Calculated properties

1. CuZnAs (P63mc): PET-MAD-S 1.6 (machine-learned potential) (remark: without LO-TO splitting) top optical phonon 235 cm⁻¹